Calculated properties

At the OFR2 level, cobalt monosilicide (No. 62) (uniaxial strain ∥ [010]: +0.5%) shows a volume of 11.3 Å³ per atom.
According to HSE06, Cs<sub>4</sub>SSe (No. 166) has a theoretical band gap of 2.71 eV.